Calculated properties

With DFT-PBE, we obtain for trigonal La3 O6 Y1 in No. 156 (-3% axial strain along [1-100] at fixed cross-section) a calculated direct band gap of 4.003 eV.
Calculations on CuInW2O8 in P2 (+1% uniaxial strain along [001]) with DFT-PBE (remark: doubtful) yield an effective mass of electrons of 1.94 m_0.
With CHGNet 0.3.0 (machine-learned potential), we obtain for trigonal ordered Ga0.5Al0.5N in No. 156 (uniaxial [0001] strain of +2%) a cell volume per atom of 11.2 Å3/atom.
Calculations on 21R-carborundum with TPSS yield a calculated direct band gap of 2.906 eV. Measurements on SiC (cubic, F-43m) find a smallest direct gap of 6.0 eV (300 K).